crystal	system	theory	result
gaseous PtCl2(PMe3)⁺	doublet, cation of: dichloro(trimethylphosphine)platinum	ωB97X-D3(BJ)	max. Hirshfeld spin on any one Cl atom 0.24; Hirshfeld spin population of coordinated trimethylphosphine -0.02
gaseous SbCl3(PMe3)⁻	doublet, anion of: trichloro(trimethylphosphine)antimony	ωB97X-D3(BJ)	max. Hirshfeld spin on any one Cl atom 0.14; Hirshfeld spin population of coordinated trimethylphosphine 0.06
gaseous SbCl3(NHMe2)⁻	doublet, anion of: trichloro(dimethylamine)antimony	ωB97X-D3(BJ)	max. Hirshfeld spin on any one Cl atom 0.06; Hirshfeld spin population on the dimethylamine ligand 0.04
gaseous LaCl3(py)⁺	doublet, cation of: trichloro(pyridine)lanthanum	ωB97X-D3(BJ)	max. Hirshfeld spin on any one Cl atom 0.50; py Hirshfeld spin population 0.00
gaseous NbCl5(py)⁻	doublet, anion of: pentachloro(pyridine)niobium	ωB97X-D3(BJ)	max. Hirshfeld spin on any one Cl atom 0.06; py Hirshfeld spin population 0.03